Q: What does LDA give for Zn3CdS4 (Pm-3m) (remark: doubtful: the cell and its end members may not have kept one structure)?
A: The energy of mixing from CdS and ZnS in the Fm-3m structure is 46.22 meV/atom.

Q: What does SevenNet-0 (machine-learned potential) give for ZnCdS2 (P4/mmm) (remark: doubtful: the cell and its end members may not have kept one structure)?
A: The energy of mixing from CdS and ZnS in the Fm-3m structure is 40.55 meV/atom.